Computed values

SrAgGa3 in I4mm, no. 107 | PET-OMat-S (machine-learned potential) | frequency of the lowest Γ-point optical mode (negative values denote imaginary frequencies) 58.33 1/cm
Ga3Al2N4Sb in Cm, no. 8 | r²SCAN | calculated Eg 0.00 eV
MnRhNi6 in Fmmm | GGA-PBEsol | net magnetic moment μ 0.93 Bohr magnetons per atom
Hf5AlRh4 in P4/mmm, no. 123, at a pressure of 6 GPa | BEEF-vdW | density of states within about 0.2 eV of the Fermi energy 0.785 states/eV per atom
VW in R-3m | RPA@r²SCAN | formation energy per atom 0.34 eV/atom
TiN2O6F2 in P-3m1, no. 164 | evGW0@r²SCAN | calculated Eg 3.59 eV
Hf3Ir2PdZnIn2 in Amm2, no. 38 | OFR2 (remark: doubtful: it includes the strain energy of another functional's geometry) | formation energy per atom -0.69 eV/atom
W2MoSe4Te2 in P-6m2 | rev-vdW-DF2 | calculated minimum vertical band gap 0.960 eV
ordered Mg0.25Cd0.75O in Pmmm, no. 47, biaxially strained by +3% in the (001) plane | GGA-PBEsol (remark: doubtful: two programs disagree under PBEsol) | strain energy 14.39 meV per atom
EuCu2Si2 in I4/mmm, at 16 GPa | v2-sregTM | density of states within about 0.2 eV of the Fermi energy 1.105 states/eV per atom | spin polarization P close to the Fermi level 74.95 % | maximum site-projected spin moment 6.294 μ_B
Ti6Ge2Ta in P-62m, no. 189 | HISS+SOC | cell volume per atom 16.8 Å³ per atom
Pt6CdAl in P4/mmm | r²SCAN-L | cell volume per atom 15.8 Å³ per atom
ScB6As7 in R3 | PET-OMat-S (machine-learned potential) | frequency of the lowest Γ-point optical mode (negative values denote imaginary frequencies) 77.76 1/cm
Mo2CrRuN4 in P-3m1, no. 164 | r²SCAN | cell volume per atom 9.5 Å³ per atom
Ba4AsCl5 in Immm, on the lattice of Ba4AsBr5 | HSE | calculated minimum vertical band gap 2.428 eV
Mg2CdZnTe4 in C2, no. 5 | PBEsol+D3 | cell volume per atom 31.2 Å³ per atom
BeP2 in P21/c, +0.5% biaxial strain in the (010) plane | GGA-PBEsol | directionally averaged hole effective mass (harmonic mean) 0.416 mₑ | strain energy 0.453 meV per atom | average of the two in-plane principal stresses (tension taken as positive) 0.959 GPa
C2N2O3 in Pnma, no. 62 | r²SCAN+D3(BJ) | Voigt–Reuss–Hill shear modulus 4.95 GPa | VRH Young's modulus 12.82 GPa | Voigt-Reuss-Hill Poisson ratio ν_VRH 0.294
LiFeBr2I2 in C2, no. 5, biaxially strained by -1.5% in the (001) plane | r²SCAN | me* 4.53 mₑ
PdCu2Li2 in R-3m, no. 166 | r²SCAN | formation energy per atom -0.16 eV/atom
ordered Sn0.5Ge1.5Pb3 in I-4m2, no. 119, biaxially strained by -3% in the (001) plane | r²SCAN | cell volume per atom 34.4 Å³ per atom
ZrS2O8 in C2/m, no. 12 | HSE | calculated Eg 5.17 eV
AlTeS in P21/c | PET-OMAD-S (machine-learned potential) (remark: without LO-TO splitting) | highest Γ-point phonon frequency 360 1/cm
MgLa2PbO6 in R-3 | HSE | calculated Eg 4.25 eV